Calculated properties

When Cs₂CaCd₂Te₄ [C2/m] is calculated with B1WC, the computed minimum direct band gap is 2.348 eV.

We ran mBEEF on CdAl₄Sb₄Te [R3m] and found that its formation energy is -0.33 eV atom⁻¹.

When GeSiC [Imm2] (+1.5% uniaxial strain along [100]) is calculated with r2SCAN, the lattice parameter a is 3.443 Å, the lattice parameter b is 3.426 Å, the c is 14.62 Å, the calculated density is 4.343 g/cc, the ⟨dNN⟩ is 2.060 Å and the d_min(C–first shell) is 1.995 Å.

When AuNiSb₂ [P3̄m1] is calculated with AM05, the volume per atom is 19.8 Å³/atom.

We ran r2SCAN on fergusonite LuNbO₄ [C2/c] (+1% biaxial strain in the (001) plane) and found that its computed band gap is 4.16 eV.

We ran PBEsol on CaPAs [P2₁/m] and found that its highest Gamma-point phonon wavenumber of the calculated cell is 394.3 cm^-1.

We ran r2SCAN on TaNb₂MoP₄ [P3m1] (on the lattice of TaW2MoP4) and found that its ab-plane electron-phonon resistivity at 300 K is 24.29 micro-ohm cm, its phonon-limited electrical resistivity ρc at 300 K is 22.28 micro-ohm cm, its EPC constant λ is 0.193 and its electron mean free path (EMFP) at 300 K is 11.97 nm.

We ran BEEF-vdW on CS₁₄ [R3̄m] (at 1.5 GPa) and found that its min. optical phonon freq. at Γ (imag. as negative) is 32.80 cm^-1.

We ran LDA on Hg3MoN4 [Pmn21] (remark: doubtful: it includes the strain energy of another functional's geometry) and found that its formation energy is 0.31 eV atom⁻¹.

We ran r2SCAN on CsKAgSb [P21/m] and found that its min. optical phonon freq. at Γ (imag. as negative) is 41.12 cm^-1.

When WNi₄ [I4/m] is calculated with HSE06, the DOS within ~0.2 eV of EF is 0.508 states/eV per atom.

We ran r2SCAN on Ru₃Al₅ [Amm2] and found that its DOS within ~0.2 eV of EF is 0.680 states/eV per atom.

When TiNb₅Fe₄Pd₂ [I4/mmm] is calculated with HSE06, the formation energy is 0.14 eV atom⁻¹.

When ordered AlP₀.₂As₀.₈ [I4̄m2] is calculated with PBEsol, the min. optical phonon freq. at Γ (imag. as negative) is 72.08 cm^-1, the mean clamped-ion dielectric constant is 9.255 and the directionally averaged long-wavelength refractive index is 3.042.

When WRuN [C2/m] is calculated with BLYP (remark: doubtful: it includes the strain energy of another functional's geometry), the formation energy is 0.18 eV atom⁻¹.

When ZnIn₂S₂Se₂ [P1] (at 8 GPa) is calculated with PET-OMat-S+D3(BJ) (machine-learned potential) (remark: without LO-TO splitting), the ω_max(Γ) is 350 cm^-1.

We ran r2SCAN on ZnSc₂O [R3m] (on the lattice of MgSc2O) and found that its ⟨dNN⟩ is 2.487 Å and its avg. NN distance at the Zn site (12 neighbors) is 3.192 Å.

When Hf₂Ta₂CN₃ [P4mm] is calculated with PBEsol, the bulk modulus B is 307 GPa.

We ran PET-MAD-S 1.6 (machine-learned potential) on LiBeZrAu [F4̄3m] and found that its min. optical phonon freq. at Γ (imag. as negative) is 178.0 cm^-1.

We ran LDA on CSe2 [C2/c] (remark: without LO-TO splitting) and found that its ω_max(Γ) is 1229 cm^-1.

When TlSbTeO₆ [P312] (-2% biaxial strain in the (0001) plane) is calculated with HSEsol, the computed band gap is 3.32 eV.

When Sc₄PSe₃ [Pm3̄m] (-2% biaxial strain in the (111) plane) is calculated with r2SCAN (remark: doubtful), the DOS within ~0.2 eV of EF is 0.455 states/eV per atom.

We ran DD-PBE0 on Cs₂GeF₂Cl₄ [I4/mmm] and found that its computed minimum direct band gap is 6.736 eV.

When AgIr2CuAl4 [P4mm] is calculated with PBEsol, the bulk modulus B is 162 GPa.